Computed values

At the PBEsol level, a (0 1 0)-oriented VNi$_{2}$Ge surface (space group P2$_{1}$/m, No. 11) (thickness t = 5.7 Å) shows a vacuum work function of 4.72 eV. According to HSE06, a (0 0 1)-oriented Sc$_{8}$Ta surface (space group I4/mmm, No. 139) (thickness t = 6.7 Å) has a computed E$_{gap}$ of 0.00 eV. At the PBEsol level, the (110) surface of Rb2Co2NiS4 (space group Fmmm) (7.3 Å film) shows a vacuum work function of 3.69 eV. According to PET-OMAD-S (machine-learned potential), TaNb3C4 (space group Pm-3m) has a K$_{0}$ of 278 GPa.